{"formula": "amorphous Si0.603C0.397:H (32 at.% H, mass density 2.045 g cm⁻³)", "xc": "r²SCAN", "remark": "a learned potential made the glass", "static relative permittivity": 7.669}
{"formula": "amorphous Si95Sr5 oxynitride with 13% N", "xc": "r²SCAN", "remark": "a learned potential made the glass", "form. energy [eV/atom]": -2.632}